{"formula": "zinc-blende GaAs", "sg": "F-43m", "case": "Se on As's site next to Sn on Ga's site, charge 0", "xc": "r²SCAN", "remark": "such values missed their lab check; one k-point can split like atoms by about 0.3 eV", "As 3d binding-energy shift from the defect-free crystal in the initial-state approximation (average of 3 atoms 3.8 Å from the defect center) [eV]": -0.15, "As 3d binding-energy shift from the defect-free crystal in the initial-state approximation (average of 2 atoms 4.0 Å from the defect center) [eV]": 0.10, "As 3d binding-energy shift from the defect-free crystal in the initial-state approximation (average of 3 atoms 4.4 Å from the defect center) [eV]": -0.02}